We ran HSE06 on cubic Hf2TaN4 (Fd-3m) and found that its calculated band gap with spin-orbit coupling is 0.00 eV.
When hexagonal Cu6GeWSe8 (P6_3mc) is calculated with r2SCAN, the distance to the next valence band is 0.00 eV.
When orthorhombic LaIrSi2 (Cmcm) is calculated with r2SCAN, the mean Bader charge (La) is 1.56 e, the mean Bader charge (Ir) is -2.00 e and the mean Bader charge (Si) is 0.22 e.
We ran r2SCAN+U+rVV10 on rhombohedral Ag2Mn3Br8 (R-3m) and found that its field gradient Vzz (Ag) is -3.13 ×10²¹ V/m², its field gradient's asymmetry (Ag) is 0.00, its field gradient Vzz (Mn) is 0.183 ×10²¹ V/m², its field gradient's asymmetry (Mn) is 0.80, its quadrupole coupling size (Mn) is 1.46 MHz and its highest NQR line (Mn) is 0.400 MHz.
When tetragonal K2MnH5 (P4/mmm) is calculated with r2SCAN, the formation energy is -0.2 eV per atom.
We ran r2SCAN on tetragonal Sc5AgGa4 (P4/mmm) and found that its electrons per atom (filled shells, Sc 3d) is 1.9, its band centre from the Fermi level (filled shells, Sc 3d) is -1.97 eV, its electrons per atom (filled shells, Ag 4d) is 9.7, its band centre from the Fermi level (filled shells, Ag 4d) is -5.34 eV, its electrons per atom (filled shells, Ga 4s) is 1.2 and its band centre from the Fermi level (filled shells, Ga 4s) is -6.77 eV.
When Na2ZnAsH (P21/m) is calculated with HSE06, the calculated band gap is 2.0 eV.
We ran r2SCAN on tetragonal La2MgNi3Ge4 (P-4m2) and found that its mean interband ε2 from 800 to 2500 nm is 24.